transition-state theory on HSE06-D3(BJ)//r2SCAN+rVV10 gives the reaction N-H* + Ru(tmm)(CO)3 → N-Ru(CO)3(tmm·H)* (Ru(tmm)(CO)3 = tricarbonyl(trimethylenemethane)ruthenium) at a full inhibitor layer of butanal (bound by butanal → C4H8O*; 0.9 per nm²) on a-Si3N4 with 4.3 NH2/nm² and 4.3 NH/nm² (1.16 nm² cell, gas at 10 Pa) (remark: not checked against measurements; from a constrained structure, not a true saddle; its edge-sharing tetrahedra may be unusually reactive; one patch of a glass that a learned potential made; the product can fall back, so it assumes a further step that takes 1 s; the slab has a lower form; the true top may be higher; with estimated vibrations) a log₁₀ of the net reaction rate per surface site (s⁻¹) at 150 °C, side reactions ignored of -9.2, a log₁₀ of the net reaction rate per surface site (s⁻¹) at 250 °C, side reactions ignored of -10.0 and a log₁₀ of the net reaction rate per surface site (s⁻¹) at 350 °C, side reactions ignored of -10.6.

transition-state theory on r2SCAN+rVV10 predicts that the reaction O-H* + MoCl5 → O-MoCl4* + HCl at a full inhibitor layer of butyltrihydroxysilane (bound by Si(nBu)(OH)3 + H* → SiC4H11O2* + H2O; 2.8 per nm²) on amorphous SiO2 film surface with an areal OH density of 4.1/nm² (1.45 nm² cell, gas at 10 Pa) (remark: not checked against measurements; one patch of a glass that a learned potential made; the slab has a lower form; with estimated vibrations) has a log₁₀ of the net reaction rate per surface site (s⁻¹) at 250 °C, side reactions ignored of -6.4, a log₁₀ of the net reaction rate per surface site (s⁻¹) at 400 °C, side reactions ignored of -5.1 and a log₁₀ of the net reaction rate per surface site (s⁻¹) at 550 °C, side reactions ignored of -4.3.

transition-state theory on r2SCAN+rVV10 gives the reaction Hf(NMe2)4 → C8H23HfN4* + H* (by C-H scission; Hf(NMe2)4 = tetrakis(dimethylamido)hafnium) at a full inhibitor layer of pyridine (bound by pyridine → C5H4N* + ½ H2; 4.6 per nm²), less one molecule per cell, on bare Mo(110) (1.54 nm² cell, gas at 10 Pa) (remark: not checked against measurements; assumes that the H is carried off; with estimated vibrations) a log₁₀ of the net reaction rate per surface site (s⁻¹) at 150 °C, side reactions ignored of -7.8, a log₁₀ of the net reaction rate per surface site (s⁻¹) at 250 °C, side reactions ignored of -7.5 and a log₁₀ of the net reaction rate per surface site (s⁻¹) at 350 °C, side reactions ignored of -7.2.

transition-state theory on r2SCAN+rVV10 predicts that the reaction [C4H9S]* + Ti(NMe2)4 → NMe2* + [C4H9S]Ti(NMe2)3 (Ti(NMe2)4 = tetrakis(dimethylamido)titanium) at a full inhibitor layer of butanethiol (bound by BuSH → C4H9S* + ½ H2; 5.7 per nm²) on bare Ru(0001) (1.57 nm² cell, gas at 10 Pa) (remark: not checked against measurements; a structure isn't fully relaxed; a surface atom is drawn up, over an unknown barrier; an inhibitor lifts off the surface, over an unknown barrier; from a constrained structure, not a true saddle; the final products' energy is unknown; with estimated vibrations) has a log₁₀ of the net reaction rate per surface site (s⁻¹) at 150 °C, side reactions ignored of -81.2, a log₁₀ of the net reaction rate per surface site (s⁻¹) at 250 °C, side reactions ignored of -67.0 and a log₁₀ of the net reaction rate per surface site (s⁻¹) at 350 °C, side reactions ignored of -57.3.

transition-state theory on rev-vdW-DF2//r2SCAN+rVV10 predicts that the reaction [C6H4N3]H* + HfCp(NMe2)3 → [C6H4N3]Hf(C5H5)(NMe2)2* + HNMe2 (HfCp(NMe2)3 = (cyclopentadienyl)tris(dimethylamido)hafnium) at a full inhibitor layer of benzotriazole (bound by benzotriazole → C6H5N3*; 2.0 per nm²) on clean W(110) (1.48 nm² cell, gas at 10 Pa) (remark: not checked against measurements; a spectator ligand has slipped on or left its metal; from a constrained structure, not a true saddle; with estimated vibrations) has a log₁₀ of the net reaction rate per surface site (s⁻¹) at 150 °C, side reactions ignored of -8.6, a log₁₀ of the net reaction rate per surface site (s⁻¹) at 250 °C, side reactions ignored of -8.3 and a log₁₀ of the net reaction rate per surface site (s⁻¹) at 350 °C, side reactions ignored of -8.1.

transition-state theory on optB88-vdW//r2SCAN+rVV10 predicts that the reaction SiMe3(OMe) → C4H11OSi* + H* (by C-H scission, with the H going to the surface's N; SiMe3(OMe) = methoxytrimethylsilane) on clean TiN(100) (1.16 nm² cell, gas at 10 Pa) (remark: r2SCAN+rVV10 missed its lab check on sticking probabilities; the product can fall back, so it assumes a further step that takes 1 s; with estimated vibrations) has a log₁₀ of the net reaction rate per surface site (s⁻¹) at 150 °C, side reactions ignored of -13.4, a log₁₀ of the net reaction rate per surface site (s⁻¹) at 250 °C, side reactions ignored of -13.6, a log₁₀ of the net reaction rate per surface site (s⁻¹) at 350 °C, side reactions ignored of -13.8 and a log₁₀ of the net reaction rate per surface site (s⁻¹) at 450 °C, side reactions ignored of -13.9.

transition-state theory on rev-vdW-DF2//r2SCAN+rVV10 predicts that the reaction HfCp(NMe2)3 → C11H22HfN3* + H* (by C-H scission; HfCp(NMe2)3 = (cyclopentadienyl)tris(dimethylamido)hafnium) at a full inhibitor layer of 1,3-dimethylimidazol-2-ylidene (bound by IMe → C5H7N2* + ½ H2; 3.4 per nm²) on bare Cu(111) (1.48 nm² cell, gas at 10 Pa) (remark: not checked against measurements; a product has no bond to the surface, and might desorb; assumes that the H is carried off; the inhibitors move aside, over an unknown barrier; with estimated vibrations) has a log₁₀ of the net reaction rate per surface site (s⁻¹) at 150 °C, side reactions ignored of -16.9, a log₁₀ of the net reaction rate per surface site (s⁻¹) at 250 °C, side reactions ignored of -14.2 and a log₁₀ of the net reaction rate per surface site (s⁻¹) at 350 °C, side reactions ignored of -12.3.

transition-state theory on optB88-vdW//r2SCAN+rVV10 gives the reaction [C2H3O2]* + WCl5 → Cl* + [C2H3O2]WCl4* at a full inhibitor layer of acetic acid (bound by AcOH + OH* → C2H3O2* + H2O; 5.4 per nm²), less one molecule per cell, on amorphous Al2O3 film surface with an areal OH density of 7.2/nm² (1.11 nm² cell, gas at 10 Pa) (remark: not checked against measurements; from a constrained structure, not a true saddle; one patch of a glass that a learned potential made; the product can fall back, so it assumes a further step that takes 1 s; the reference layer relaxed to a lower form; the slab has a lower form; with estimated vibrations) a log₁₀ of the net reaction rate per surface site (s⁻¹) at 250 °C, side reactions ignored of -11.3, a log₁₀ of the net reaction rate per surface site (s⁻¹) at 400 °C, side reactions ignored of -11.4 and a log₁₀ of the net reaction rate per surface site (s⁻¹) at 550 °C, side reactions ignored of -11.9.

transition-state theory on optB88-vdW//r2SCAN+rVV10 gives the reaction [C5H13O2Si]* + HfCl4 → Cl* + [C5H13O2Si]HfCl3* at a full inhibitor layer of trimethoxy(propyl)silane (bound by Si(nPr)(OMe)3 + H* → SiC5H13O2* + CH4O; 2.3 per nm²), less one molecule per cell, on hydroxylated m-ZrO2(-111) slab carrying 4.5 bridging OH per nm² (1.33 nm² cell, gas at 10 Pa) (remark: not checked against measurements; other bonds change too; the product can fall back, so it assumes a further step that takes 1 s; with estimated vibrations) a log₁₀ of the net reaction rate per surface site (s⁻¹) at 150 °C, side reactions ignored of -25.5, a log₁₀ of the net reaction rate per surface site (s⁻¹) at 250 °C, side reactions ignored of -19.8 and a log₁₀ of the net reaction rate per surface site (s⁻¹) at 350 °C, side reactions ignored of -16.7.

transition-state theory on ωB97M-V//r2SCAN+rVV10 gives the reaction O-[C4H12NSi]* + Hf(NEtMe)4 → O-Hf(NEtMe)3* + [C4H12NSi]NEtMe (Hf(NEtMe)4 = tetrakis(ethylmethylamido)hafnium) at a full inhibitor layer of bis(dimethylamino)dimethylsilane (bound by SiMe2(NMe2)2 + H* → SiC4H12N* + C2H7N; 1.7 per nm²), less one molecule per cell, on amorphous HfO2 film surface with an areal OH density of 6.7/nm² (1.19 nm² cell, gas at 10 Pa) (remark: not checked against measurements; crowded by its periodic images; from a constrained structure, not a true saddle; one patch of a glass that a learned potential made; with estimated vibrations) a log₁₀ of the net reaction rate per surface site (s⁻¹) at 150 °C, side reactions ignored of -5.5, a log₁₀ of the net reaction rate per surface site (s⁻¹) at 250 °C, side reactions ignored of -4.4 and a log₁₀ of the net reaction rate per surface site (s⁻¹) at 350 °C, side reactions ignored of -4.9.

transition-state theory on rev-vdW-DF2//r2SCAN+rVV10 predicts that the reaction O-H* + TiCl4 → O-TiCl3* + HCl at a full inhibitor layer of butanethiol (bound by BuSH + OH* → C4H9S* + H2O; 2.7 per nm²) on amorphous TiO2 film surface with an areal OH density of 4.1/nm² (1.46 nm² cell, gas at 10 Pa) (remark: not checked against measurements; an unconfirmed saddle; one patch of a glass that a learned potential made; the separated products may be too high; with estimated vibrations) has a log₁₀ of the net reaction rate per surface site (s⁻¹) at 150 °C, side reactions ignored of 3.5, a log₁₀ of the net reaction rate per surface site (s⁻¹) at 250 °C, side reactions ignored of 4.1 and a log₁₀ of the net reaction rate per surface site (s⁻¹) at 350 °C, side reactions ignored of 4.0.

transition-state theory on optB88-vdW//r2SCAN+rVV10 predicts that the reaction [C6H6N]* + HfCl4 → Cl* + [C6H6N]HfCl3 at a full inhibitor layer of aniline (bound by aniline → C6H6N* + ½ H2; 4.3 per nm²) on clean NiAl(110) (0.92 nm² cell, gas at 10 Pa) (remark: not checked against measurements; a lower path may exist; from a constrained structure, not a true saddle; with estimated vibrations) has a log₁₀ of the net reaction rate per surface site (s⁻¹) at 150 °C, side reactions ignored of -19.6, a log₁₀ of the net reaction rate per surface site (s⁻¹) at 250 °C, side reactions ignored of -15.9 and a log₁₀ of the net reaction rate per surface site (s⁻¹) at 350 °C, side reactions ignored of -13.3.

transition-state theory on ωB97M-V//r2SCAN+rVV10 predicts that the reaction MoOCl4* + H2 → MoHCl4(OH)* on amorphous Ta2O5 with 4.7 OH groups per square nanometer and surface-bound MoCl4 and Cl from MoCl5 dissociation (one surface oxygen atom abstracted by the molybdenum atom in the relaxed product) (1.27 nm² cell, gas at 10 Pa) (remark: not checked against measurements; a higher saddle may lie on the way; one patch of a glass that a learned potential made; the precursor's own reaction is doubtful; the product can fall back, so it assumes a further step that takes 1 s; the reference surface relaxed to a lower form; the slab has a lower form; with estimated vibrations) has a log₁₀ of the net reaction rate per surface site (s⁻¹) at 150 °C, side reactions ignored of -22.4, a log₁₀ of the net reaction rate per surface site (s⁻¹) at 250 °C, side reactions ignored of -20.3, a log₁₀ of the net reaction rate per surface site (s⁻¹) at 350 °C, side reactions ignored of -18.9 and a log₁₀ of the net reaction rate per surface site (s⁻¹) at 450 °C, side reactions ignored of -18.0.

transition-state theory on r2SCAN+rVV10 predicts that the reaction N-H* + Ru(tmm)(CO)3 → N-Ru(CO)3(tmm·H)* (with one of the surface's NH2 pulled off it and onto the Ru in the product's settled form, so that the unit has no bond to the surface; Ru(tmm)(CO)3 = tricarbonyl(trimethylenemethane)ruthenium) on AlN(0001), with NH2 on three in four of the top Al atoms and NH3 on the rest (1.00 nm² cell, gas at 10 Pa) (remark: this method missed its lab check on sticking probabilities; a lower path may exist; a product has no bond to the surface, and might desorb; other bonds change too; the polar slab has an unscreened field; the product can fall back, so it assumes a further step that takes 1 s; with estimated vibrations) has a log₁₀ of the net reaction rate per surface site (s⁻¹) at 150 °C, side reactions ignored of -30.4, a log₁₀ of the net reaction rate per surface site (s⁻¹) at 250 °C, side reactions ignored of -27.0, a log₁₀ of the net reaction rate per surface site (s⁻¹) at 350 °C, side reactions ignored of -24.7 and a log₁₀ of the net reaction rate per surface site (s⁻¹) at 450 °C, side reactions ignored of -23.1.